* SrMg3SnN4 (Cm): r²SCAN (remark: signs depend on the cell's orientation) Pockels coefficient r51 0.74 pm/V, Pockels coefficient r42 0.63 pm/V, Pockels coefficient r13 0.38 pm/V, Pockels coefficient r23 -0.10 pm/V